- Gd2O3 (gadolinium oxide), (11-20) slab, roughly 7 angstroms thick: r2SCAN conduction band minimum below the vacuum level 1.36 eV
- cubic Pd2Ni6N (Fm-3m): PBEsol cell volume per atom 10.8 Å3/atom
- Ta2VW3 (P4/mmm): r2SCAN cell volume per atom 16.0 Å3/atom
- Cd7ZnSe5Te3 (P3m1), neutral Cd vacancy (site 5 of 7), 48-atom cell: r2SCAN (remark: doubtful: the moment doesn't fit the electron count, so bands are partly filled on this k-mesh) calculated largest energy gap near the Fermi level 0.514 eV, calculated E_gap (HOMO-LUMO) 0.000 eV
- monoclinic ScAg3AsPO8 (Cm): rMS-RPBEl ΔH_f -1.44 eV/atom
- C40 CrSi2 (P6222), Lu substituting for Cr, 1 in 9: PBEsol a-axis length 4.469 Å, c-axis lattice parameter 6.342 Å, average nearest-neighbor distance at the 10-coordinate dopant site 2.617 Å, atomic volume change ΔΩ/Ω_0 5.107 %
- MgVO3 (Cmcm), Ga substituting for V, 1 in 6: r2SCAN a-axis length 5.245 Å, lattice parameter b 10.14 Å, c-axis lattice parameter 5.203 Å, mean separation between the doped site and its nearest neighbour (NN) 1.724 Å, atomic volume change ΔΩ/Ω_0 -0.245 %
- CrB-type NbB (Cmcm), Pd substituting for Nb, 1 in 14: r2SCAN energy of substitution 2.67 eV
- tetragonal ZrCoGe (P4/nmm), (001) surface, d_slab = 19.2 Å: PBEsol workfunction 3.14 eV
- orthorhombic Cu3AsS4, Bi_{As} center, 1 in every 4 substituted: SCAN+rVV10 (remark: doubtful: it includes the strain energy of another functional's geometry) energy of substitution 0.71 eV
- cubic CsKSiH6 (F-43m), In_{Si} center, 1 in every 8 substituted: r2SCAN energy of substitution 3.19 eV
- cubic LiZrPtGa (F-43m), (110) surface, d_slab = 6.7 Å: BEEF-vdW (remark: doubtful: it includes the strain energy of another functional's geometry) surface energy per unit area 1.63 J/m2
- orthorhombic Ag2CdSiSe2Te2 (Fmm2): r2SCAN cell volume per atom 28.6 Å3/atom
- HfSn4S9Se, neutral Se_{S} center (site 3 of 9) in a sheet, 30 atoms per supercell, pure elements as reference: optB88-vdW (remark: doubtful: it includes the strain energy of another functional's geometry) formation enthalpy 0.44 eV
- cubic VCrIrSi (F-43m), (110) surface, d_slab = 6.2 Å: PBEsol (remark: doubtful) surface energy per unit area 2.45 J/m2
- Nb2W, (001) film, about 10 Å thick, with Ta for the outermost Nb: r2SCAN density of states within about 0.2 eV of the Fermi energy 0.866 states/eV per atom
- rhombohedral Ba2PdSe (R-3m): r2SCAN ΔH_f -1.39 eV/atom
- monoclinic Mg2Cu4SiGeS6Se2 (Cm): SevenNet-0 (machine-learned potential) ΔH_f -0.62 eV/atom
- ScPbIO6 (P312), neutral O vacancy, 27-atom cell, from the pure elements: optB88-vdW (remark: doubtful: it includes the strain energy of another functional's geometry) formation enthalpy 0.99 eV
- monoclinic MgCdZnO3 (C2/m), neutral Cd_{Mg} center, 36-atom host supercell: DD-RSH-CAM calculated largest energy gap near the Fermi level 3.422 eV, calculated E_gap (HOMO-LUMO) 3.422 eV
- NiIn2 (Fm-3m): r2SCAN a-axis length 6.165 Å, theoretical density 8.173 g/cm3, mean nearest-neighbour (NN) spacing 2.670 Å, average bond length from In to its 4 closest atoms 2.670 Å
- tetragonal W2MnB2 (P4/mbm), neutral B_{i} center, 30-atom host supercell: PBEsol+DMFT (remark: not the ground state) maximum long-time d-shell magnetic moment in the paramagnetic phase 1.682 Bohr magnetons, instantaneous d-shell moment (maximum over sites) 2.385 Bohr magnetons
- tetragonal Ca2Pd3AuAs4 (P-4m2), neutral V_{As} center (site 2 of 3), 40 atoms per supercell, pure elements as reference: HSE06 (remark: doubtful: it includes the strain energy of another functional's geometry) formation enthalpy 0.94 eV
- GaAlNAs (Pmn21): PET-MAD-S 1.6 (machine-learned potential) ΔH_f -0.64 eV/atom
- Ca2FeSbO6 (P21/c), neutral Fe-on-Ca antisite, 40-atom cell: r2SCAN (remark: not the ground state) mean radial displacement of the defect's first coordination shell (positive outward) -0.048 Å, max. displacement of host atoms 0.335 Å
- orthorhombic VSi2 (vanadium disilicide) (Fddd): WC (remark: doubtful: it includes the strain energy of another functional's geometry) ΔH_f -0.21 eV/atom [lab value: VSi2 (P6222): formation enthalpy -122 kJ/mol (298 K, Knudsen effusion mass spectrometry)]
- MnPd2Ga, (100) slab, ~8 Å slab cut parallel to the {110} planes of the tetragonal parent structure: HSE06 workfunction 4.29 eV
- NaLuRuH6 (F-43m), neutral Lu vacancy, 36-atom cell: MS-PBEl cell spin magnetic moment 3 Bohr magnetons, largest local spin magnetic moment μ_spin 0.615 Bohr magnetons
- TiCoNi4Al4 (Cm), (010) surface, 6.1 Å film: PBEsol surface energy per unit area 1.93 J/m2
- InN (F-43m), W substituting for In, 1 in 27: HSE06 calculated largest energy gap near the Fermi level 0.323 eV, calculated E_gap (HOMO-LUMO) 0.000 eV [lab value: undoped InN (zincblende, F-43m): band gap 0.61 eV (direct)]
- cubic Hf4BN3 (Pm-3m), neutral N_{i} center, 32 atoms per supercell, pure elements as reference: PBEsol formation enthalpy 1.81 eV
- filled beta-Mn-type Mo3Pd2N: PBEsol ΔH_f -0.32 eV/atom